Computed values

CrNbN (P4/nmm); r²SCAN; bulk modulus B 227 GPa
CaCuSn (Pnma), non-spin-polarized; PBE; cell volume per atom 22 A^3/atom
TiBH (P6₃/mmc); PBE; bulk modulus B 197 GPa
NiFe(PO₄)F (C2/c); PBE+U; E(lowest non-altermagnetic order) − E(lowest altermagnetic order) 7.0 meV per magnetic atom; mean altermagnetic spin-splitting energy ⟨ΔE⟩ 0.046 eV; maximum altermagnetic spin splitting 0.16 eV